First-principles data

With GGA-PBE, we obtain for Ru₃PtPdNi (space group Pmm2, no. 25) a DOS within ~0.2 eV of E_F of 1.512 states/eV per atom.
Calculations on B₄N₃Sb (space group Pmm2, no. 25) with DFT-LDA yield a DOS within ~0.2 eV of E_F of 0.267 states/eV per atom.
Calculations on TiTaSiGe (space group Pmmm) (+2% biaxial strain in the (001) plane, other dimensions held) with rev-vdW-DF2 yield a DOS within ~0.2 eV of E_F of 0.489 states/eV per atom, an E_strained − E_unstrained of 11.65 meV per atom and a mean in-plane normal stress in the tension-positive convention of 5.519 GPa.
Calculations on WSiC₂ (space group P3m1, no. 156) with revTPSS yield a DOS within ~0.2 eV of E_F of 0.341 states/eV per atom.
With GGA-PBEsol, we obtain for TiMoN₂ (space group P3̄m1, no. 164) (remark: doubtful) a DOS within ~0.2 eV of E_F of 0.263 states/eV per atom.
With DFT-LDA, we obtain for GeSb₂Se₂Te₂ (space group R3̄m, no. 166) (+3% biaxial strain in the (0001) plane, other dimensions held) a DOS within ~0.2 eV of E_F of 0.100 states/eV per atom, an E_strained − E_unstrained of 17.47 meV per atom and a mean in-plane normal stress in the tension-positive convention of 3.403 GPa.
With GGA-PBEsol, we obtain for beta-WB (space group Cmcm, no. 63) a DOS within ~0.2 eV of E_F of 0.402 states/eV per atom and an average electron speed at the Fermi level of 6.643 10⁵ m/s.
With r²SCAN, we obtain for WMoN (space group R3m, no. 160) (on the lattice of TaMoN) a DOS within ~0.2 eV of E_F of 0.559 states/eV per atom and an average electron speed at the Fermi level of 3.813 10⁵ m/s.
Calculations on KInSn₂O₆ (space group P4/mmm, no. 123) (at 5 GPa) with DFT-LDA yield a DOS within ~0.2 eV of E_F of 0.030 states/eV per atom.
Calculations on Al₄NPSb₂ (space group R3m, no. 160) with GGA-PBE yield a DOS within ~0.2 eV of E_F of 0.173 states/eV per atom.
With GGA-PBE, we obtain for TaNbCN (space group Cm) (at 4.5 GPa) a DOS within ~0.2 eV of E_F of 0.514 states/eV per atom and an average electron speed at the Fermi level of 3.404 10⁵ m/s.
With rVV10, we obtain for CoNi2Si6 (space group P-3m1) (+2.25% shear strain between [1-100] and [0001]) a DOS within ~0.2 eV of E_F of 0.218 states/eV per atom.